Computed values

With r2SCAN, we obtain for HfZr5C2N4 (space group C2/m) (no spin) a ΔHf of -1.7 eV per atom.
With r2SCAN+rVV10, we obtain for Bi₃Se₂Br (space group No. 65) a ΔHf of -0.2 eV per atom.
With r2SCAN, we obtain for ScZr₃O (space group No. 221) a ΔHf of -1.2 eV per atom.
Calculations on CsErZnSe₃ (space group No. 63) with r2SCAN yield a ΔHf of -1.7 eV per atom.
Calculations on gugiaite (Ca₂BeSi₂O₇) with r2SCAN+rVV10 yield a ΔHf of -3.3 eV per atom.
With r2SCAN+U+rVV10, we obtain for β-CrPO4 (space group Cmcm) a ΔHf of -2.5 eV per atom.
With r2SCANh, we obtain for La₂₄YGa₇O₄₈ (space group No. 8) a ΔHf of -3.4 eV per atom.
With r2SCAN, we obtain for Cu₃NbSe₄ (copper niobium selenide) (space group No. 121) a ΔHf of -0.5 eV per atom.